DFT results

rhombohedral GeSe (space group R3m) by r²SCAN+rVV10 -> G-modulus 27 GPa, modulus of elasticity in tension 67 GPa
Ga3OsY2 (space group Cm) by r²SCAN -> G-modulus 45 GPa, modulus of elasticity in tension 115 GPa
Ga2MgS2Se2 (space group R-3m) by r²SCAN+rVV10 -> G-modulus 22 GPa, modulus of elasticity in tension 56 GPa
Ba4ORbSb3 (space group I4/mcm) by r²SCAN -> G-modulus 17 GPa, modulus of elasticity in tension 42 GPa